Calculated properties

Formula  Symmetry  Theory  Result
α-O5V2  Pmmn  r2SCAN+D4  elongation of the equilibrium shape 1.37; flatness of the equilibrium shape 2.4; share of the equilibrium shape on its main form of face 46 %; mean surface energy of the equilibrium shape 0.42 J/m²; formation energy of a 5 nm particle -2.448 eV per atom; sphericity of the equilibrium shape 0.77
Hg3S2Se  Cc  r2SCAN+rVV10  elongation of the equilibrium shape 1.05; flatness of the equilibrium shape 1.01; share of the equilibrium shape on its main form of face 29 %; mean surface energy of the equilibrium shape 0.35 J/m²; formation energy of a 5 nm particle -0.132 eV per atom; sphericity of the equilibrium shape 0.92
MgB7  Imma  r2SCAN meta-GGA  elongation of the equilibrium shape 1.11; flatness of the equilibrium shape 1.24; mean surface energy of the equilibrium shape 2.54 J/m²; formation energy of a 5 nm particle 0.004 eV per atom
MgN4Zr3  P6_3/mmc  r2SCAN meta-GGA  elongation of the equilibrium shape 1.15; flatness of the equilibrium shape 1; share of the equilibrium shape on its main form of face 32 %; mean surface energy of the equilibrium shape 2.01 J/m²; formation energy of a 5 nm particle -1.602 eV per atom; sphericity of the equilibrium shape 0.95
LuO2Sc  R-3m  r2SCAN meta-GGA  elongation of the equilibrium shape 1.28; flatness of the equilibrium shape 1; share of the equilibrium shape on its main form of face 73 %; mean surface energy of the equilibrium shape 1.06 J/m²; formation energy of a 5 nm particle -2.993 eV per atom; sphericity of the equilibrium shape 0.87
As10S30Sc31  P-1  r2SCAN+rVV10  elongation of the equilibrium shape 1.03; flatness of the equilibrium shape 1.1; share of the equilibrium shape on its main form of face 25 %; mean surface energy of the equilibrium shape 0.75 J/m²; formation energy of a 5 nm particle -1.877 eV per atom; sphericity of the equilibrium shape 0.85
H2MgO4Pt  C2/c  r2SCAN meta-GGA  elongation of the equilibrium shape 1.28; flatness of the equilibrium shape 2.79; share of the equilibrium shape on its main form of face 54 %; mean surface energy of the equilibrium shape 0.77 J/m²; formation energy of a 5 nm particle -1.373 eV per atom; sphericity of the equilibrium shape 0.74
Ba7O32Ru8  P1  r2SCAN meta-GGA  elongation of the equilibrium shape 1.33; flatness of the equilibrium shape 1.18; share of the equilibrium shape on its main form of face 25 %; mean surface energy of the equilibrium shape 0.29 J/m²; formation energy of a 5 nm particle -1.636 eV per atom; sphericity of the equilibrium shape 0.88
LaAgTeS  R-3m  r2SCAN+rVV10  elongation of the equilibrium shape 1; flatness of the equilibrium shape 1.28; share of the equilibrium shape on its main form of face 70 %; mean surface energy of the equilibrium shape 0.44 J/m²; formation energy of a 5 nm particle -1.372 eV per atom; sphericity of the equilibrium shape 0.84
BaO  Cmcm  r2SCAN meta-GGA  elongation of the equilibrium shape 1.05; flatness of the equilibrium shape 5.6; share of the equilibrium shape on its main form of face 65 %; formation energy of a 5 nm particle -2.596 eV per atom
ZrNb2C3  Immm  r2SCAN meta-GGA  elongation of the equilibrium shape 1.01; flatness of the equilibrium shape 1; mean surface energy of the equilibrium shape 1.60 J/m²; formation energy of a 5 nm particle -0.591 eV per atom; sphericity of the equilibrium shape 0.81
GaHf5La3S10Se3  C2/m  r2SCAN meta-GGA  elongation of the equilibrium shape 1.17; share of the equilibrium shape on its main form of face 90 %